Calculated properties

r²SCAN+rVV10 predicts that the etch step *InF + F2(g) → *InF-F + F (on 1 P), where F is shared with In (F2 splitting its F-F bond; once the site has reacted with 1 F2) on clean InP(110) (1.47 nm² slab cell) (remark: the saddle covers only a later part of the step) has a Bader charge of the reacting In atom at the transition state of 1.29 e and a Bader charge of the reacting P atom at the transition state of 0.25 e.